Q: What does harmonic transition-state theory on optB88-vdW//rev-vdW-DF2 give for the reaction Rh(EtCp)* + H* → Rh* + EtCpH* on Rh(111) (EtCpH: 1-ethylcyclopentadiene) (remark: the same calculation in rev-vdW-DF2 missed its lab check on barriers; the saddle is only one stage's, and another may be higher; DFT didn't follow the whole path)?
A: The log10 of the site-normalized forward rate constant in s⁻¹ at unit coverages, 200 °C is -1.8, the log10 of the site-normalized forward rate constant in s⁻¹ at unit coverages, 300 °C is 0.8, the log10 of the site-normalized forward rate constant in s⁻¹ at unit coverages, 400 °C is 2.7 and the log10(k_rev/s⁻¹) at 300 °C, per site at unit coverages is 9.2.

Q: What does rev-vdW-DF2 give for Ni(CH₃N(CH₃)CHCH(CH₃)O) adsorbed on Si-terminated NiSi₂(111)?
A: The net adsorbate charge (Bader partitioning of the electron density) is -1.43 e, the adsorption-induced work function change at a coverage of one adsorbate per 1.15 nm² is -0.95 eV and the wavenumber of the stiffest harmonic adsorbate mode is 3057 cm-1.

Q: What does r2SCAN give for S on Mo's site in Mo in Im-3m (remark: not checked against measurements)?
A: The ΔEf relative to the most stable S site is 0.00 eV.

Q: What does r²SCAN+rVV10//rev-vdW-DF2 give for HCl on Ni-terminated delta-Ni₂Si(100) (axes b < a < c) (remark: the same calculation in rev-vdW-DF2 missed its lab check on binding energies; some starts fell apart, so it may be short-lived)?
A: The harmonic Gibbs free energy of adsorption at 10 Pa and 200 °C is 0.39 eV, the harmonic Gibbs free energy of adsorption at 10 Pa and 300 °C is 0.59 eV and the harmonic Gibbs free energy of adsorption at 10 Pa and 400 °C is 0.78 eV.